DFT results

crystal	system	method	remark	result
amorphous In-Ga-Zn oxide (In:Ga:Zn = 2:3:1)	O atom (bonded to 1 In, 1 Ga and 2 Zn; 2.96 Å from the defect) at an O vacancy holding one H (charge +1; as H on metal; the missing O was bonded to 2 Ga and 1 Zn; nearest metals Ga at 1.7 Å, Ga at 1.7 Å, Zn at 2.6 Å, Ga at 3.5 Å and Zn at 3.5 Å)	HSE06 on r2SCAN geometries	such values missed their lab check; a learned potential made the glass; includes a lasting rearrangement of the glass; the sign means little, as η is near 1	oxygen-17 quadrupolar coupling C_Q -3.23 MHz
amorphous 1:4:1 indium-gallium-zinc oxide	O atom (bonded to 1 In, 1 Ga and 2 Zn; 3.86 Å from the defect) at interstitial H (charge +1; as a hydroxyl; nearest metals Zn at 2.4 Å, In at 2.7 Å, In at 2.8 Å, Zn at 2.9 Å and Ga at 3.2 Å)	LAK on r2SCAN geometries	such values missed their lab check; a learned potential made the glass	oxygen-17 quadrupolar coupling C_Q 3.32 MHz
amorphous In-Ga-Zn oxide (In:Ga:Zn = 3:1:1)	O atom (bonded to 4 In; 3.83 Å from the defect) at an O vacancy holding one H (charge +1; as H on metal; the missing O was bonded to 3 In and 1 Zn; nearest metals In at 2.1 Å, In at 2.2 Å, Zn at 2.2 Å, In at 2.4 Å and Ga at 2.9 Å)	HSE06 on r2SCAN geometries	such values missed their lab check; a learned potential made the glass	oxygen-17 quadrupolar coupling C_Q 1.44 MHz
indium gallium oxide (amorphous, 1 In per 2 Ga)	O atom (bonded to 4 In; to 3 In without the defect; 3.74 Å from the defect) at an O vacancy holding one H (charge -1; as H on metal; the missing O was bonded to 1 In and 3 Ga; nearest metals Ga at 1.4 Å, Ga at 2.0 Å, Ga at 2.3 Å, In at 3.1 Å and Ga at 3.3 Å)	HSE06 on r2SCAN geometries	such values missed their lab check; a learned potential made the glass; metals trap two of the electrons, and in HSE06 such forms are almost never as stable as charge +1	oxygen-17 quadrupolar coupling C_Q -3.97 MHz
gallium zinc oxide (amorphous, 1 Ga per 5 Zn)	O atom (bonded to 1 Ga and 3 Zn at 1.90 to 2.18 Å), defect-free, melt-quenched sample 7	r²SCAN	such values missed their lab check; a learned potential made the glass	oxygen-17 quadrupolar coupling C_Q -4.05 MHz; asymmetry parameter of the nuclear quadrupole interaction 0.79
gallium zinc oxide (amorphous, 2 Ga per 1 Zn)	O atom (bonded to 2 Ga and 1 Zn at 1.85 to 1.98 Å), defect-free, melt-quenched sample 8	r²SCAN	such values missed their lab check; a learned potential made the glass	oxygen-17 quadrupolar coupling C_Q 4.17 MHz; asymmetry parameter of the nuclear quadrupole interaction 0.15
amorphous Ga₂O₃ (a-Ga₂O₃)	O atom (bonded to 4 Ga at 1.83 to 2.03 Å), defect-free, melt-quenched sample 6	r²SCAN	such values missed their lab check; a learned potential made the glass	oxygen-17 quadrupolar coupling C_Q -2.03 MHz; asymmetry parameter of the nuclear quadrupole interaction 0.88
indium zinc oxide (amorphous, 5 In per 1 Zn)	O atom (bonded to 3 In and 1 Zn at 2.00 to 2.22 Å), defect-free, melt-quenched sample 7	r²SCAN	such values missed their lab check; a learned potential made the glass	oxygen-17 quadrupolar coupling C_Q 1.48 MHz; asymmetry parameter of the nuclear quadrupole interaction 0.48
amorphous In-Ga-Zn oxide (In:Ga:Zn = 5:1:3)	O atom (bonded to 3 In and 1 Ga; 3.00 Å from the defect) at an O vacancy holding two H (charge 0; as two H on metals; the missing O was bonded to 2 In and 2 Zn; nearest metals In at 2.1 Å, Zn at 2.3 Å, In at 2.4 Å, Zn at 2.6 Å and Zn at 3.7 Å)	LAK on r2SCAN geometries	such values missed their lab check; a learned potential made the glass; the sign means little, as η is near 1	oxygen-17 quadrupolar coupling C_Q -2.07 MHz
gallium zinc oxide (amorphous, 1 Ga per 2 Zn)	O atom (bonded to 3 Zn; 3.40 Å from the defect) at an O vacancy (charge +2; the missing O was bonded to 2 Ga and 1 Zn; nearest metals Zn at 2.8 Å, Ga at 2.9 Å, Ga at 3.0 Å, Zn at 3.0 Å and Ga at 3.3 Å)	r²SCAN	such values missed their lab check; a learned potential made the glass; includes a lasting rearrangement of the glass	oxygen-17 quadrupolar coupling C_Q 4.07 MHz; asymmetry parameter of the nuclear quadrupole interaction 0.17
indium gallium oxide (amorphous, 1 In per 5 Ga)	O atom (bonded to 3 Ga; 3.26 Å from the defect) at interstitial H (charge -1; as H on metal; nearest metals Ga at 1.5 Å, In at 2.3 Å, Ga at 2.3 Å, Ga at 3.5 Å and Ga at 3.5 Å)	HSE06 on r2SCAN geometries	such values missed their lab check; a learned potential made the glass; usually not the lowest form at this charge; includes a lasting rearrangement of the glass	oxygen-17 quadrupolar coupling C_Q 5.99 MHz
amorphous Ga-Zn oxide (Ga:Zn = 5:1)	O atom (bonded to 3 Ga; 2.62 Å from the defect) (the higher in coupling of 2 such) at interstitial H (charge -1; as H on metal; nearest metals Ga at 1.6 Å, Ga at 2.6 Å, Ga at 2.7 Å, Ga at 2.8 Å and Zn at 2.9 Å)	LAK on r2SCAN geometries	such values missed their lab check; a learned potential made the glass; usually not the lowest form at this charge	oxygen-17 quadrupolar coupling C_Q 4.63 MHz
amorphous In-Ga-Zn oxide (In:Ga:Zn = 1:2:1)	O atom (bonded to 1 In, 1 Ga and 1 Zn; 3.44 Å from the defect) at an O vacancy with one H 3.5 Å away (charge -1; as H on metal; the missing O was bonded to 1 In and 2 Ga; the metals nearest to the vacant site are In at 1.5 Å, Ga at 1.7 Å, In at 2.6 Å, Ga at 2.9 Å and Ga at 3.2 Å)	LAK on r2SCAN geometries	such values missed their lab check; a learned potential made the glass; metals trap two of the electrons, and in HSE06 such forms are almost never as stable as charge +1	oxygen-17 quadrupolar coupling C_Q 4.60 MHz
amorphous In-Zn oxide (In:Zn = 1:5)	O atom (bonded to 1 In and 3 Zn; 3.46 Å from the defect) at an O vacancy (charge +2; the missing O was bonded to 4 Zn; nearest metals Zn at 1.7 Å, Zn at 2.4 Å, Zn at 2.7 Å, Zn at 2.9 Å and In at 3.1 Å)	r²SCAN	such values missed their lab check; a learned potential made the glass; includes a lasting rearrangement of the glass	oxygen-17 quadrupolar coupling C_Q -2.45 MHz; asymmetry parameter of the nuclear quadrupole interaction 0.58
amorphous 10:1:1 indium-gallium-zinc oxide	O atom (of a hydroxyl; neighbours In at 2.10 Å (which has 6 O), In at 2.26 Å (6 O), In at 2.32 Å (5 O); H at 0.975 Å; 0.98 Å from the defect) at two interstitial H from a split H2 (charge 0; as one H on metal and a hydroxyl; the metals nearest to either H are In at 1.9 Å, In at 2.0 Å, In at 2.5 Å, In at 2.6 Å and In at 2.7 Å)	r²SCAN	such values missed their lab check; a learned potential made the glass	oxygen-17 quadrupolar coupling C_Q -5.47 MHz; asymmetry parameter of the nuclear quadrupole interaction 0.12
indium zinc oxide (amorphous, 2 In per 1 Zn)	O atom (bonded to 2 In and 1 Zn at 1.94 to 2.09 Å), defect-free, melt-quenched sample 5	HSE06 on r2SCAN geometries	such values missed their lab check; a learned potential made the glass; the sign means little, as η is near 1	oxygen-17 quadrupolar coupling C_Q -4.47 MHz
amorphous In-Ga-Zn oxide (In:Ga:Zn = 5:1:6)	O atom (bonded to 2 In and 1 Ga; to 3 In and 1 Ga without the defect; 2.59 Å from the defect) at an O vacancy (charge +2; the missing O was bonded to 2 In and 1 Ga; nearest metals Ga at 1.8 Å, In at 2.4 Å, In at 2.6 Å, Zn at 3.2 Å and In at 3.5 Å)	r²SCAN	such values missed their lab check; a learned potential made the glass	oxygen-17 quadrupolar coupling C_Q -5.57 MHz; asymmetry parameter of the nuclear quadrupole interaction 0.66
amorphous In-Ga oxide (In:Ga = 3:1)	O atom (bonded to 4 In at 2.09 to 2.34 Å), defect-free, quenched sample 6	HSE06 on r2SCAN geometries	such values missed their lab check; a learned potential made the glass	oxygen-17 quadrupolar coupling C_Q 3.00 MHz
indium zinc oxide (amorphous, 1 In per 1 Zn)	O atom (bonded to 2 In and 2 Zn at 1.98 to 2.27 Å), defect-free, melt-quenched sample 5	r²SCAN	such values missed their lab check; a learned potential made the glass	oxygen-17 quadrupolar coupling C_Q -2.01 MHz; asymmetry parameter of the nuclear quadrupole interaction 0.87
amorphous Ga-Zn oxide (Ga:Zn = 1:1)	O atom (bonded to 2 Ga and 1 Zn; 2.50 Å from the defect) at interstitial H (charge +1; as a hydroxyl; nearest metals Ga at 2.3 Å, Zn at 2.4 Å, Zn at 2.5 Å, Ga at 2.7 Å and Ga at 2.8 Å)	LAK on r2SCAN geometries	such values missed their lab check; a learned potential made the glass	oxygen-17 quadrupolar coupling C_Q 4.12 MHz
amorphous 4:1:1 indium-gallium-zinc oxide	O atom (bonded to 3 In and 1 Ga; 3.70 Å from the defect) at interstitial H (charge +1; as a hydroxyl; nearest metals In at 2.4 Å, In at 2.6 Å, In at 2.7 Å, Ga at 2.8 Å and Ga at 2.8 Å)	r²SCAN	such values missed their lab check; a learned potential made the glass; includes a lasting rearrangement of the glass	oxygen-17 quadrupolar coupling C_Q 2.95 MHz; asymmetry parameter of the nuclear quadrupole interaction 0.78
amorphous In-Ga oxide (In:Ga = 2:1)	O atom (bonded to 2 In and 1 Ga; 2.93 Å from the defect) at an O vacancy holding one H (charge +1; as H on metal; the missing O was bonded to 1 In and 2 Ga; nearest metals Ga at 1.8 Å, Ga at 2.0 Å, In at 2.6 Å, In at 3.3 Å and In at 3.3 Å)	HSE06 on r2SCAN geometries	such values missed their lab check; a learned potential made the glass	oxygen-17 quadrupolar coupling C_Q 6.35 MHz
amorphous 1:3:6 indium-gallium-zinc oxide	O atom (neighbours Ga at 1.82 Å (which has 4 O), Ga at 1.85 Å (4 O), Zn at 2.16 Å (3 O); 2.55 Å from the defect) at an O vacancy holding one H (charge -1; as H on metal; the missing O was bonded to 4 Zn; nearest metals Zn at 1.6 Å, Zn at 1.8 Å, Zn at 1.8 Å, Zn at 2.3 Å and Zn at 3.1 Å)	HSE06 on r2SCAN geometries	such values missed their lab check; a learned potential made the glass; metals trap two of the electrons, and in HSE06 such forms are almost never as stable as charge +1	oxygen-17 quadrupolar coupling C_Q 5.31 MHz; asymmetry parameter of the nuclear quadrupole interaction 0.37
amorphous 2:1:3 indium-gallium-zinc oxide	O atom (bonded to 2 In and 2 Zn at 1.89 to 2.26 Å), defect-free, melt-quenched sample 3	HSE06 on r2SCAN geometries	such values missed their lab check; a learned potential made the glass	oxygen-17 quadrupolar coupling C_Q 1.15 MHz